DFT results

| crystal | system | theory | remark | smallest in absolute value of the three ¹⁷⁵Lu principal hyperfine couplings [MHz] | principal ¹⁷⁵Lu hyperfine value (middle in size) [MHz] | principal ¹⁷⁵Lu hyperfine value (largest in size) [MHz] |
|---|---|---|---|---|---|---|
| monoclinic hafnium dioxide | Lu_Hf–Y_Hf, charge -1, spin 1/2, about C1 symmetry, nucleus: Lu with 7 O at 2.16 to 2.29 Å, part of the defect, 2.24 Å from the atom with the most spin | HSE06 | this charge is never the stable one; the isotropic part lacks core polarization | -29.0 | -32.0 | -34.1 |